Calculated properties

crystal; symmetry; system; functional; result
β-Y2Si2O7; C2/m; Ag substituting for Y, 25% Ag; DFT-HSE06; "lattice constant a 6.797 angstrom; cell parameter along the b axis 8.907 angstrom; lattice parameter c 4.729 angstrom; mean distance between the dopant and its 6 nearest neighbours 2.209 angstrom; relative change in volume per atom -2.018 %"
(010)-oriented monoclinic Ag4SiSe4 surface; No. 8; 17.6 Å thick; DFT-HSE06; ionization potential (IP) 5.94 eV
orthorhombic Th2Al2C3; No. 58; Ba substitutional on Th, 1 out of 8; DFT-PBEsol; substitution energy 3.43 eV
ScAgZn2; F-43m; -; SG4; density of states within about 0.4 eV of the Fermi energy 0.420 states/eV per atom
tetragonal NbPd5Zn; No. 123; Li substitutional on Zn, 1 out of 4; r2SCAN+SOC; substitution energy 0.79 eV
monoclinic AlVO4; No. 12; Sn substitutional on vanadium, 1 out of 6; DFT-PBEsol; "total magnetization of the cell 1.001 μB; largest single-site spin moment (m_max) 0.429 μB"
cubic ScMoCr4; No. 216; Co substitutional on Cr, 25% Co-doped; rMS-RPBEl; density of states within about 0.4 eV of the Fermi energy 1.160 states/eV per atom
NbGa; I41/amd; (001) surface, 19.7 Å film; DFT-PBEsol; density of states within about 0.2 eV of the Fermi energy 0.538 states/eV per atom